Calculated properties

amorphous Ga2O3, Ga atom (bonded to 4 O at 1.85 to 1.87 Å), non-defective cell, melt-quench realization 8 by HSE06 on r2SCAN geometries (remark: such values missed their lab check; a learned potential made the glass) -> quadrupole coupling C_Q of ⁷¹Ga 12.9 MHz
wurtzite AlN, Al_{N}, defect charge of +4 by r2SCAN (remark: metastable, as the same atoms form a lower defect) -> Bader charge of Al (one atom 0.8 Å from the defect's centre) 1.23 e, Bader charge of Al (mean over 2 atoms 2.1 Å from the defect's centre) 2.25 e, Bader charge of N (mean over 2 atoms 2.4 Å from the defect's centre) -2.47 e, Bader charge of N (mean over 2 atoms 2.5 Å from the defect's centre) -2.44 e, Bader charge of Al (one atom 2.5 Å from the defect's centre) 2.38 e, Bader charge of Al (one atom 2.9 Å from the defect's centre) 2.25 e
4H-CSi, Sc_{Si}-O_{i}, 4H polytype, charge -3, Cs symmetry, atom: the defect's O, with 3 Si and 1 Sc as neighbours by HSE06 at r2SCAN's lattice -> single-atom (Einstein) wavenumber (stiffest axis, with all other atoms held) 671 cm-1
Ga vacancy-H complex in the near-interface region of Al2SiO5 on (0001) GaN, 3.5 Å from the Al2SiO5/Ga-face GaN(0001) interface (interface 1), on the GaN side by HSE06 (remark: one site in one model; this method missed its lab check) -> transition level above valence band of GaN (-1/-2) 1.86 eV
a-InGaZnO (In:Ga:Zn = 5:1:3), In atom (neighbours O at 2.07, 2.07, 2.10 and 2.15 Å; H at 1.81 Å; nearest metal Zn at 3.22 Å; 1.81 Å from the defect) at interstitial H (charge -1; as H on metal; nearest metals In at 1.8 Å, In at 1.9 Å, Zn at 2.7 Å, Zn at 3.4 Å and In at 3.4 Å) by r2SCAN ΔSCF (remark: not checked against measurements; a learned potential made the glass; usually not the lowest form at this charge; includes a lasting rearrangement of the glass; without the cell's charged background, about 0.2 eV higher per unit of positive charge) -> core-level In 3d binding-energy shift (relative to its element's mean in the defect-free film) -0.33 eV
(2×1) Ge(100) with one bromine atom chemisorbed on each atom of the surface dimers, etch step (*Ge)2(*GeBr)GeBr + H2O(g) → (*Ge)2(*GeBr)Ge(OH) + HBr(g) (H2O replacing Br), supercell cross-section 1.28 nm² by HSE06-D3(BJ)//r2SCAN+rVV10 (remark: its k-points omit Γ, so the gap may be too wide) -> theoretical gap of the thin slab with its surface states (before the step) 1.63 eV, highest occupied level of the slab (before the step, relative to vacuum) -6.29 eV, lowest unoccupied level of the slab (before the step, relative to vacuum) -4.66 eV, theoretical gap of the thin slab with its surface states (at the transition state) 1.61 eV, theoretical gap of the thin slab with its surface states (after the step, with any gaseous product gone) 1.65 eV, highest occupied level of the slab (after the step, with any gaseous product gone, relative to vacuum) -6.30 eV
bond cleavage in CH3OH* to yield CH3O* and H* on Ir(111) with an acetylacetonate adlayer of 1.9 ligands nm⁻², 1.61 nm² cell, acac: acetylacetonate by harmonic transition-state theory on r2SCAN+rVV10//rev-vdW-DF2 (remark: the same calculation in rev-vdW-DF2 missed its lab check on clean surfaces' barriers; the barrier may be too high, as the path starts above the reactants' lowest state; any barrier to entering the layer is left out) -> log10 of the reaction probability per collision from the gas (300 °C, if the layer doesn't block it) -1.6
clean Al(111), ordered monolayer of the thiol C11H25NS (R-SH → RS* + ½ H2, R = 11-aminoundecyl), 1-molecule cell, 4.84 molecules/nm² by BEEF-vdW on rev-vdW-DF2 geometries (remark: this kind of calculation missed its lab check; such changes were mostly too negative; a thicker slab binds a little more weakly) -> change in work function on coating -1.22 eV